Formula, System, Method, Remark, In-plane 2D polarization [pC/m], Electrostatic potential step (vacuum above minus below) [V], Effective charge of a metal atom over its polar displacement [e]
"NbOI2-type NbOClI monolayer, Cl above / I below", relaxed from a polar start, HSE06 on r2SCAN+rVV10 geometries, not checked against measurements, 120, -1.056, 9.5